Simulation summary

| Crystal | Symmetry | Method | Formation energy of a 5 nm particle, from slabs that a learned potential relaxed and DFT didn't [eV per atom] |
|---|---|---|---|
| RbAl3SnAs4 | P3m1 | r2SCAN+rVV10, with faces that a learned potential relaxed and DFT didn't | -0.371 |